HSE06-D3(BJ)//r2SCAN+rVV10 gives the etch step *AlF + HF(g) → *AlF-F + H (on 1 O), where F is shared with Al (HF splitting its H-F bond; once the site has reacted with 1 HF) on bare α-Al2O3(1-102) (1.22 nm² cell) a theoretical energy gap E_g of the thin slab with its surface states prior to the reaction of 5.71 eV, a vacuum-aligned HOMO level of the starting slab of -7.60 eV, a lowest unoccupied orbital energy of the initial slab on the absolute vacuum scale of -1.88 eV, a theoretical E_g (thin slab with surface states, after the step, any gaseous product desorbed) of 5.66 eV, an E_HOMO of the reacted slab (E_vac = 0, any gas product removed) of -7.50 eV and a vacuum-referenced energy of the slab's lowest unoccupied state after reaction and desorption of any volatile product of -1.84 eV. HSE06 on r2SCAN geometries gives a Ga atom (bonded to 6 O; 3.79 Å from the defect) at interstitial H (charge +1; as a hydroxyl; nearest metals In at 2.6 Å, In at 2.6 Å, In at 2.6 Å, Zn at 2.7 Å and Zn at 3.0 Å) in amorphous InGaZnO4 (cooled at 3 K/ps) (remark: such values missed their lab check; a learned potential made the glass) a C_Q(⁷¹Ga) of 15.6 MHz. r2SCAN on r2SCAN+rVV10 geometries predicts that a Cl atom (in Cl3Si; bonded to Si; one of 2 alike) of reacted SiCl4 (split into Cl3Si (on Cu and O) and Cl (on Cu)) on bare (111) face of Cu2O (coverage 0.81 × 10¹⁴ cm⁻²) (remark: another termination may be more stable; the surface is metastable, as it has a lower form; includes a rearrangement of the slab; other products may be lower; less sure, as electrons probably drifted into a level that the hole pulls down) has a Q_Bader of Cl (final state, incl. core-hole charge) of 0.01 e and an increase in the adsorbate's Bader electron population with the core hole (an overestimate of the charge transfer) of 0.23. PBE0-D3(BJ)//ωB97X-D3(BJ) predicts that the gas-phase dissociative ionization e⁻ + Cr(CO)4(CNMe) → Cr(CO)4 + CNMe⁺ + 2 e⁻ (CNMe: methyl isocyanide) has a 0 K thermochemical limit for the reaction of 13.14 eV. HISS gives interstitial H in amorphous In-Mg-Zn oxide (In:Mg:Zn = 3:1:2) (remark: a learned potential made the glass; not checked against measurements; leaves out levels buried in the valence band; some of its traps are shallow in r2SCAN, and may ionise in a larger cell) a SD of the filled KS defect eigenvalue over sites, q = -1, OH plus trapped electron pair of 0.44 eV. HSE06 on r2SCAN geometries predicts that an O atom (bonded to 1 In and 2 Ga at 1.83 to 2.00 Å) in non-crystalline In–Ga–Zn oxide with [In]:[Ga]:[Zn] = 2:3:1 (pristine structure from quench run 4) (remark: such values missed their lab check; a learned potential made the glass) has a nuclear quadrupole coupling constant C_Q of ¹⁷O of 6.33 MHz. r2SCAN+rVV10 gives the reaction Si-O + CH3OH → Si-OCH3 + H-O of one molecule with one Si-O bond in amorphous SiO2 network averaging 1/6 OH group per Si atom (model stoichiometry Si36O75H6) (pre-reaction complex at a representative 1.62 Å Si–O bond, attacked Si coordinated by 4 O, leaving O by 2 Si at 128° to that bond) (remark: the glass is a bond-switching model) a Si···O separation of the attacked centre and the leaving atom of 1.62 Å, a Si(attacked)–O(molecule) distance of 2.85 Å, an O–H distance (O from the molecule, H the transferred atom) of 0.98 Å and a distance between the leaving O and the transferred H of 2.73 Å. transition-state theory on r2SCAN+rVV10 with PBEsol's prefactor gives a single Au adatom at an A step (with a square microfacet) of Hf(0001) (remark: this method missed its lab check on barriers; the slab's magnetism may be an artefact) a step-down hop rate per path at 25 °C of 3900 s⁻¹, a step-down hop rate per path at 100 °C of 210000 s⁻¹, a step-down hop rate per path at 250 °C of 1.9e+07 s⁻¹ and a step-down hop rate per path at 400 °C of 2.4e+08 s⁻¹.